According to PBE, orthorhombic Sc₄O₄TeSe (Cmmm) (remark: doubtful: it includes the strain energy of another functional's geometry) has a formation energy per atom of -2.79 eV atom⁻¹.
At the PBEsol level, orthorhombic ordered Na₀.₅Li₀.₅Cl (Amm2) shows a formation energy per atom of -1.79 eV atom⁻¹.
At the MACE-MPA-0 (machine-learned potential) level, a free-standing 2D crystal of SnO shows a formation energy per atom of -1.35 eV atom⁻¹.
According to SCAN, GeSb2Se2Te2 (I-4m2) (remark: doubtful: it includes the strain energy of another functional's geometry) has a formation energy per atom of -0.04 eV atom⁻¹.
According to PBE, Li2Cu2MoS4 (I-42m) has a formation energy per atom of -0.53 eV atom⁻¹.
At the PBEsol level, tetragonal Ba₄HfSnZr₂O₁₂ (P4/mmm) shows a formation energy per atom of -3.16 eV atom⁻¹.
At the MACE-MPA-0 (machine-learned potential) level, hexagonal CuIn₃ (P6₃/mmc) shows a formation energy per atom of 0.15 eV atom⁻¹.
At the PBE level, D022 NbAl₃ shows a formation energy per atom of -0.43 eV atom⁻¹.
According to LDA, tetragonal YNbO₄ (P-4m2) has a formation energy per atom of -3.40 eV atom⁻¹.
At the PBE level, rhombohedral Mg₂GeCuO₄ (R3m) shows a formation energy per atom of -1.54 eV atom⁻¹.
According to r2SCAN+rVV10, orthorhombic Hf₂GeSiTe₈ (Pmmm) (remark: doubtful: it includes the strain energy of another functional's geometry) has a formation energy per atom of -0.26 eV atom⁻¹.
According to LDA, MnCo3 (Pmmm) (remark: doubtful: it includes the strain energy of another functional's geometry) has a formation energy per atom of 0.03 eV atom⁻¹.
At the PBE level, cubic Hf₆Ni₇Ga₈Al₈ (Fm-3m) shows a formation energy per atom of -0.51 eV atom⁻¹.
At the PBEsol level, orthorhombic Ni₂CuSn (Pmm2) shows a formation energy per atom of -0.16 eV atom⁻¹.
According to PBE+D3(BJ), cubic SbBa₃ (Fm-3m) has a formation energy per atom of -0.36 eV atom⁻¹.
According to PBE, cubic BaCaLuAsO₆ (F-43m) has a formation energy per atom of -2.57 eV atom⁻¹.